We ran DFT-r2SCAN on As4 Hf2 Ni2 Pd2 Ti1 (Pm, No. 6) and found that its EFG V_zz (Ti) is -1.82 ×10²¹ V/m², its (V_xx − V_yy)/V_zz at the Ti site is 0.54, its absolute value of the nuclear quadrupole coupling constant of titanium is 10.9 MHz and its highest Ti NQR frequency is 2.26 MHz. We ran DFT-r2SCAN on Ga6 Rh5 (Immm, No. 71) and found that its reflectance at 450 nm is 44 %, its reflectance at 550 nm is 48 %, its reflectance at 633 nm is 58 % and its reflectance at 650 nm is 58 %. We ran DFT-r2SCAN on Nb2 Sc1 (I4/mmm, No. 139) and found that its scandium 3d occupation number per atom is 1.7, its band center ε_3d − E_F of occupied Sc states is -1.37 eV, its niobium 4d occupation number per atom is 4.4 and its band center ε_4d − E_F of occupied Nb states is -1.59 eV. We ran DFT-r2SCAN on Ba2 N3 P1 (Cmcm, No. 63) and found that its density of states effective mass for electrons is 0.93 m0, its effective density of states for electrons at T = 300 K is 2.2e+19 per cm³, its energy separation to the next conduction band is 0.01 eV, its effective hole mass is 1.3 m0, its m_h* (DOS) is 3.2 m0 and its VB effective density of states at 300 K is 1.4e+20 per cm³.